Simulation summary

ωB97M-V/C-PCM//B3LYP-D4 predicts that the aqueous reaction with reactants CH₃C(O)OOH and Si(OH)(NH₂)(SiH₃)₂ and products CH₃COOH and Si(OH)(NH₂)(SiH₃)(OSiH₃) (1 M undissociated species in pure water, implicit solvent only) (remark: checked against only a few measurements) has a ΔG_rxn at 25 °C of -543.3 kJ/mol.
DFT-HSE06 gives near-interface oxygen vacancy in a-Al₂O₃/a-InGa₃Zn₂O₈ (d = 2.6 Å from interface 1 into a-InGa₃Zn₂O₈, first shell 1 Ga / 2 Zn) (remark: one site in one model) a net magnetic moment (spin only) in charge state +1 of 1 μ_B, a shortest Ga-Zn distance across the vacancy in charge state +1 of 3.06 angstrom and a maximum on-site spin moment from Hirshfeld partitioning, on Ga, charge state +1 of 0.39 μ_B.
PBE0-D3(BJ) on r2SCAN+rVV10 geometries predicts that the reaction Hf-O + HCl → Hf-Cl + H-O of one molecule with one Hf-O bond in vitreous HfO₂ (one typical site with d(Hf–O) = 2.12 Å, CN(attacked Hf) = 7 O, CN(leaving O) = 4 Hf, ∠Hf–O–Hf = 97°, 103° and 104° to this bond) (remark: a learned potential made the glass; the molecule falls apart with no barrier; the attacked bond doesn't fully break) has a calculated band gap E_g of the simulation cell (Γ point, product) of 6.00 eV.
LAK predicts that LaPd2Si2 in I4/mmm (r2SCAN structure) has a ρ₀λ product along a (constant mean free path approximation) of 15.5 ×10⁻¹⁶ Ω m², a (ρ₀λ)_c, constant mean free path of 8.57 ×10⁻¹⁶ Ω m² and a product of bulk resistivity and electron mean free path ρ_0λ (constant λ, conductivity averaged over directions) of 12.2 ×10⁻¹⁶ Ω m².
r2SCAN+rVV10 predicts that polar Pca21 HfO₂ containing 6.25 La atoms per 100 cation sites and 1.56 compensating vacancies per 100 O sites (dopants successively filling adjacent cation sheets normal to [001]) (fully relaxed Hf₃₀La₂O₆₃ supercell) has an average Bader charge of La of 2.10 e, an average Bader charge of Hf of 2.73 e and an average Bader charge of O of -1.36 e.
PBE0-D3(BJ)/SMD//B3LYP-D4 gives the aqueous cleavage of the Ge-Ge bond of GeH(GeH3)(SiH3)-GeH3 (a cluster model of SiGe) by OH⁻ (3 further explicit waters, etchant at 1 mol/L, direct path with no adduct) (remark: this method missed its lab check; the change with temperature is unreliable; ωB97M-V's barriers for Ge and SiGe are far above those from measured etch rates) a log10 of the per-bond transition state theory rate in s⁻¹ at 80 °C in 1 M etchant of -5.3.
r2SCAN+rVV10 predicts that a free-standing Hf₀.₅Zr₀.₅O₂ slab (parent phase: polar orthorhombic Pca21, orientation: (100), cation layers: 6) (polar axis: c, cation order: alternating Hf/Zr planes, biaxial strain: -3%, adsorbates: none) (remark: not checked against measurements) has a bond length averaged over cation layer 1 counting inward from the face toward which the polarization points of 2.033 angstrom, a bond length averaged over cation layer 2 counting inward from the face toward which the polarization points of 2.100 angstrom, a bond length averaged over cation layer 3 counting inward from the face toward which the polarization points of 2.114 angstrom, a bond length averaged over cation layer 4 counting inward from the face toward which the polarization points of 2.114 angstrom, a bond length averaged over cation layer 5 counting inward from the face toward which the polarization points of 2.100 angstrom and a bond length averaged over cation layer 6 counting inward from the face toward which the polarization points of 2.031 angstrom.
DFT-PBEsol gives Cu_3 cluster on the clean GaN(10-10) surface (no reaction with the surface) (remark: the same calculation in r2SCAN+rVV10 missed its lab check) an energy of the heaped or upright form less the flat-lying form of 0.99 eV.
LC-ωPBE-D3(BJ)/SMD//B3LYP-D4 gives Si–O bond cleavage in Si(OH)₃-OSiH₃ (a cluster model of SiO₂) by HF in aqueous solution (associative attack at 1 molar etchant, with 3 more water molecules included explicitly) (remark: this method missed its lab check; the change with temperature is unreliable) a log10 of the per-bond transition state theory rate in s⁻¹ at 80 °C in 1 M etchant of 2.5.
HSE06 on r2SCAN geometries predicts that an In atom (bonded to 6 O at 2.16 to 2.30 Å) in amorphous indium gallium zinc oxide with an atomic ratio of In:Ga:Zn = 1:3:2 (defect-free quenched configuration #1) (remark: such values missed their lab check, which had only other elements; a learned potential made the glass) has an indium-115 quadrupolar coupling C_Q of 130 MHz.
HSE06 on r2SCAN geometries gives an In atom (bonded to 5 O; 3.09 Å from the defect) at an O vacancy (charge 0; the missing O was bonded to 1 In, 1 Ga and 1 Zn; nearest metals Zn at 1.6 Å, Ga at 1.8 Å, In at 2.5 Å, Zn at 2.6 Å and In at 3.1 Å) in reduced-density amorphous InGaZnO₄ (ρ = 5.24 g cm⁻³) (remark: such values missed their lab check, which had only other elements; a learned potential made the glass; the sign means little, as η is near 1) an indium-115 quadrupolar coupling C_Q of 165 MHz.
DFT (LDA) gives wurtzite AlN with Sc on 33.3% of the cation sites, with the dopants confined to every second basal plane (stress-free, Al32Sc16N48 cell) an a-axis length of 3.231 angstrom and a lattice constant c of 5.005 angstrom.